Computed values

Q: What does r2SCAN meta-GGA give for CsCu2S2 (space group No. 139)?
A: The density is 4.96 g/cm³, the energy above competing phases is -8 meV/atom and the states at Fermi level is 0.62 per eV per atom.

Q: What does r2SCAN meta-GGA give for CuPtPS2 (space group No. 36)?
A: The formation energy is -0.55 eV per atom.

Q: What does r2SCAN+rVV10 give for SrCaTi2O6 (space group No. 40)?
A: The formation energy is -3.50 eV per atom.

Q: What does r2SCAN meta-GGA give for 1H-CaAlSi (space group No. 187)?
A: The formation energy is -0.45 eV per atom.

Measurements on CdSe (P63mc) find a density of 5.75 g/cm³ (300 K) and a cohesive energy of 108.8 kcal/mol (atomization energy per formula unit).
Q: What does r2SCAN+rVV10 give for CdSe (space group Fm-3m)?
A: The density is 7.03 g/cm³, the energy above competing phases is 59 meV/atom, the cohesive energy is 2.68 eV/atom and the states at Fermi level is 0.04 per eV per atom.

Task: estimate the HSE06 hybrid DFT result for LiBaSb (space group No. 194).
Answer: calculated least direct gap 1.45 eV

Q: What does r2SCAN+rVV10 give for BaNb2WSe6 (space group No. 174)?
A: The density is 6.44 g/cm³ and the cohesive energy is 5.23 eV/atom.

Q: What does r2SCAN meta-GGA give for PtSiS (space group No. 198) (temperature: 300)?
A: The lattice thermal conductivity in its best direction at 300 K by the Boltzmann equation in r2SCAN is 42.45 W/(m K), the mean lattice thermal conductivity with one isotope of each element at 300 K by the Boltzmann equation in r2SCAN is 43.60 W/(m K), the share of the heat-carrying phonons' scattering that is by four-phonon collisions at 300 K by the Boltzmann equation in r2SCAN is 4 % and the free path beyond which half of the heat is carried at 300 K by the Boltzmann equation in r2SCAN is 262.3 nm.

Q: What does r2SCAN+rVV10, for the best-conducting or the mean polarisation give for Mg2Pt3ZnSn3 (space group No. 119)?
A: The energy of the lowest plasmon for the best-conducting or the mean polarisation is 15.01 eV.

Q: What does r2SCAN meta-GGA give for CaMn5As4 (space group No. 164)?
A: The mean electron effective mass is 0.93 electron masses.

Q: What does r2SCAN meta-GGA give for YbNi2Al3 (space group No. 191)?
A: The net magnetic moment is 0.00 μB per atom.

Task: estimate the HSE06 hybrid DFT result for tin(IV) dichloride difluoride (space group No. 64).
Answer: calculated band gap 3.73 eV

Q: What does r2SCAN meta-GGA give for PbZr(AsO4)2 (space group C2/m)?
A: The volume is 15.2 Å³ per atom.

Task: estimate the HSE06 hybrid DFT result for K2LaYO4 (space group No. 12).
Answer: calculated least direct gap 5.22 eV

Q: What does r2SCAN meta-GGA give for platinum(II) fluoride (space group No. 136)?
A: The density is 6.20 g/cm³, the energy above competing phases is 240 meV/atom and the cohesive energy is 3.44 eV/atom.

Q: What does full matrix elements in PBEsol, on HSE06's bands give for K2ZnPb (space group Cmcm) (carriers: electrons)?
A: The electron mobility from full matrix elements is 95 cm²/(V s).